We ran r²SCAN+U+rVV10 on polar corundum gallium iron oxide and found that its density is 5.85 g/cm³ and its energy above competing phases is 22 meV/atom. Measurements on FeGaO3 (Pna21) find a density of 5330 kg/m³.
When a neutral Pd vacancy in PdIn2 (Pm-3m) is calculated with DFT-r2SCAN, the change of the net moment by a vacancy is 0.00 μB.
We ran DFT-r2SCAN on ZrNb2C2 (zirconium niobium carbide) (Immm, No. 71) and found that its density is 7.06 g/cm³, its energy above competing phases is 14 meV/atom, its cohesive energy is 7.50 eV/atom and its states at Fermi level is 0.29 per eV per atom.
When ZnSbO3F (P-1, No. 2) is calculated with r²SCAN+rVV10, the volume is 11.1 Å³/atom.
When La2MgSnO6 (lanthanum magnesium tin oxide) (P2_1/c, No. 14) is calculated with r²SCAN+U, the bulk modulus is 148 GPa.
When the Li-Sc-Ir compound Li3Sc2Ir3 (P4/mmm, No. 123) is calculated with DFT-r2SCAN, the mean surface energy of the equilibrium shape is 1.03 J/m², the share of the equilibrium shape on its main form of face is 54 %, the flatness of the equilibrium shape is 2.58, the elongation of the equilibrium shape is 1, the sphericity of the equilibrium shape is 0.80 and the formation energy of a 5 nm particle is -0.413 eV per atom.
We ran DFT-r2SCAN on LaSc2O4 (lanthanum scandium oxide) (Cmcm, No. 63) and found that its resistivity times mean free path is 30.2 10⁻¹⁶ Ω m², its resistivity times mean free path, along the best axis is 14.5 10⁻¹⁶ Ω m², its resistivity times mean free path, along the worst axis is 104.4 10⁻¹⁶ Ω m² and its spin polarisation of the current, negative for the minority spin is 0.00 %.
When AcAgO2 (actinium silver oxide) (R-3m, No. 166) is calculated with DFT-r2SCAN, the shear modulus is 21 GPa and the Young's modulus is 58 GPa.
We ran r²SCAN+rVV10 on the arsenic(II) sulfide (010) surface (Pbcn, No. 60) and found that its ionization potential is 5.01 eV.
We ran DFT-r2SCAN on the Pt-Be compound Pt2Be (P4/mmm, No. 123) and found that its density is 17.46 g/cm³, its cohesive energy is 5.62 eV/atom and its states at Fermi level is 0.38 per eV per atom.
When Ti5IrO12 (titanium iridium oxide) (Cmmm, No. 65) is calculated with r²SCAN+U, the volume is 10.5 Å³/atom.
We ran DFT-r2SCAN on W3ReN8 (tungsten rhenium nitride) (P-6m2, No. 187) and found that its density is 12.37 g/cm³, its cohesive energy is 6.00 eV/atom and its states at Fermi level is 0.366 per eV per atom.